Computed values

MgLa2O4 in Cmce | DD-PBE0 | theoretical band gap: 5.38 eV
SnSi5C6 in Pmm2 | r²SCAN+rVV10 | theoretical band gap: 1.13 eV
Sc2ZrAgCu2Al3 in Amm2 | DFT-PBEsol | theoretical band gap: 0.00 eV
InNaCs2H6 in Fm-3m | GW (G0W0 from HSE06) | theoretical band gap: 3.43 eV
CaHgF4 in P4/mmm, 1 + 1 superlattice | hybrid DFT (HSE06) | theoretical band gap: 4.22 eV
Hg3K6O in C2/m, at 1 GPa | LDA (VWN) | theoretical band gap: 0.00 eV
Be4CdSSe4 in I-4m2 | evGW@r²SCAN | theoretical band gap: 3.72 eV
Nb2AlC2 in Immm | MS1 | theoretical band gap: 0.00 eV
Li2GeSiS4 in Fmm2 | HISS+SOC | theoretical band gap: 2.46 eV
La2YScO6 in R3 | HISS | theoretical band gap: 6.37 eV
Rb3AlGa2Bi3H3 in R3 | HISS+SOC | theoretical band gap: 0.29 eV
TaNb2HfC4 in Pmm2 | DFT-PBEsol | theoretical band gap: 0.00 eV
SnAuAgIn in I-4m2 | hybrid DFT (HSE06) | theoretical band gap: 0.00 eV
In in I4/mmm, +1% uniaxial strain along [001] | hybrid DFT (HSE06) | theoretical band gap: 0.00 eV [measured: unstrained In (I4/mmm): band gap = 0 eV (a metal, no gap)]
Zr3O2S in P63/mmc, on the lattice of Zr3C2S | hybrid DFT (HSE06) | theoretical band gap: 0.00 eV
Ga2BAs3 in I-4m2 | MS-PBEl | theoretical band gap: 0.81 eV
GaAl2As2P in Cm | evGW0@r²SCAN | theoretical band gap: 2.17 eV
ZrPtSe3Te in P3m1 | HSE06+D3(BJ) | theoretical band gap: 0.00 eV
BiRb2CsF6 in R3, +1% biaxial strain in the (0001) plane, other dimensions held | HSEsol | theoretical band gap: 6.17 eV
SiF4 in I-43m | HSE06+D3 | theoretical band gap: 10.25 eV
InGeSb in P213, on the lattice of AuGeSb | hybrid DFT (HSE06) | theoretical band gap: 0.00 eV
Ga4Te3Se3 in P1, at 2 GPa | HISS | theoretical band gap: 2.35 eV
Al4Se3SCl4 in P1 | rMS-RPBEl | theoretical band gap: 4.01 eV
GaAl2LuN4 in Pmm2 | r²SCANh | theoretical band gap: 3.38 eV
IrSrGe2 in R-3m, on the lattice of SrNiGe2 | hybrid DFT (HSE06) | theoretical band gap: 0.00 eV
Al7PAs6 in R3m, on the lattice of Ga7PAs6 | hybrid DFT (HSE06) | theoretical band gap: 2.05 eV
BaSe2S in Cc | DD-PBE0+SOC | theoretical band gap: 2.62 eV
ScCs2Cl5 in P4/mmm | SCAN+rVV10 | theoretical band gap: 3.92 eV
BiSr2LiO in P4/mmm | hybrid DFT (HSE06) | theoretical band gap: 0.45 eV
InCrAu2O4 in C2/m | r²SCAN0 (remark: not the ground state; doubtful) | theoretical band gap: 2.21 eV
InGa4N5 in I-4m2 | evGW@r²SCAN | theoretical band gap: 2.33 eV [measured: In0.20Ga0.80N (alloy, P63mc): band gap = 2.4 eV (film, 298 K, n-type, corrected for Fermi energy using interpolated electron mass, resonant Raman scattering)]
L12 PtPd3 in Pm-3m, -3% biaxial strain in the (001) plane, other dimensions held | hybrid DFT (HSE06) | theoretical band gap: 0.00 eV